DFT results

| crystal | case | functional | remark | BE(F 1s) relative to E_vac of the surface prior to adsorption (single-line experimental calibration) [eV] |
|---|---|---|---|---|
| amorphous HfO2 with 6.7 OH per nm² | F atom (bonded to C) of intact adsorbed CH2F2, coverage 0.84 per nm² | HSE06 ΔSCF on r2SCAN+rVV10 geometries | its lab check passed, but had no case like this; one small patch, and a learned potential made the glass | 692.62 |